{"compound": "CsK2Cl3", "space_group": "C2/m", "method": "DFT-LDA", "remark": "doubtful: the cell and its end members may not have kept one structure", "energy of mixing from KCl and CsCl in the Pm-3m structure [meV/atom]": 33.91}